{"formula": "Cu substituting for Ni at the (110) twin boundary in MnP-type NiSi", "case": "one solute atom per 0.68 nm²", "xc": "DFT-PBEsol", "remark": "not checked against measurements", "minimum segregation energy over all sites, relative to a substitutional site in bulk NiSi (negative if bound) [eV]": -0.25}